Crystal; Space group; Theory; Volume [Å³ per atom]
Mg2O4Ru; P4_122; r²SCAN; 10.8
Au2In2Mg; P-3m1; r²SCAN; 21.2
C3MgO9Sr2; P31c; r²SCAN; 12.3
AgHg2AlTe4; I-42m; r2SCAN+rVV10; 32.4